the (100) AgIn2Sn2 surface (I4mm, tetragonal) (13.0 Å film) was studied in LDA (remark: doubtful: it includes the strain energy of another functional's geometry), where its surface energy σ equals 0.55 J m-2.
Within r2SCAN, the (101) anti-rutile dititanium nitride surface (7.7 Å film) is found to have a surface energy σ of 2.74 J m-2.
the (10-11) Ru2Co5 surface (R-3m, rhombohedral) (11.0 Å film) was studied in r²SCAN+rVV10 (remark: doubtful: it includes the strain energy of another functional's geometry), where its surface energy σ equals 2.73 J m-2.
Within PBEsol, the (11-20) Pt3Ni5 surface (R3m, rhombohedral) (5.3 Å film) is found to have a surface energy σ of 2.37 J m-2.
the (110) MnRu2As surface (Fm-3m, cubic) (8.4 Å film) was studied in WC (remark: doubtful: it includes the strain energy of another functional's geometry), where its surface energy σ equals 1.61 J m-2.
The (100) surface of RbMgMnCl6 (C2) (9.8 Å film) was studied in r²SCAN+rVV10, where its surface energy σ equals 0.25 J m-2.
the (010) YSeO3F surface (P2_1/m, monoclinic) (7.0 Å film) was studied in rev-vdW-DF2 (remark: doubtful: it includes the strain energy of another functional's geometry), where its surface energy σ equals 0.49 J m-2.
the (10-11) CuAl4 surface (R-3m, rhombohedral) (4.9 Å film) was studied in PBEsol, where its surface energy σ equals 1.05 J m-2.
Within HSE06, the (10-10) UOs2 surface (P6_3/mmc, hexagonal) (9.3 Å film) (remark: doubtful: it includes the strain energy of another functional's geometry) is found to have a surface energy σ of 2.70 J m-2.
Within r2SCAN, the (11-20) surface of FePt2Au (R-3m) (8.3 Å film) is found to have a surface energy σ of 1.80 J m-2.
Within MACE-MPA-0 (machine-learned potential), the (100) Tl2PdHgCl6 surface (C2/m, monoclinic) (10.3 Å film) is found to have a surface energy σ of 0.06 J m-2.
Within r2SCAN, the (11-20) Ti4C2GeSn surface (P-6m2, hexagonal) (7.8 Å film) is found to have a surface energy σ of 2.21 J m-2.